{"compound": "thermal AB-cycle ALD of Mo3Si (A = MoBr4, B = SiH3CH3) on Si-terminated Mo3Si(110)", "system": "doses: 10 Pa for 2 s then 100 Pa for 10 s, with 5 s purges", "method": "a mean-field microkinetic model on rev-vdW-DF2 (worse than guessing on published processes)", "remark": "this model missed its lab check; growth from the precursor alone may be false; saturation is unsure, as dense layers rebuild the surface; self-limited growth, off the film's composition, with solid C favoured", "net Mo loading per cycle at T = 100 °C [atoms/nm²]": 2.2, "net Si loading per cycle at T = 100 °C [atoms/nm²]": 0.034}
{"compound": "thermal ALD of Mo on Mo(321) using CpMo(CO)2(NO) followed by O2", "system": "doses: 10 Pa for 2 s then 100 Pa for 10 s, with 5 s purges", "method": "a mean-field microkinetic model on r2SCAN+rVV10//rev-vdW-DF2 (worse than guessing on published processes)", "remark": "this model missed its lab check; every site acts as a step edge in the model; the model has no sink for the precursor's carbon, so any that stays limits growth; saturation is unsure, as dense layers rebuild the surface; self-limited growth, with solid MoO2 favoured", "net Mo loading per cycle at T = 300 °C [atoms/nm²]": 3.4}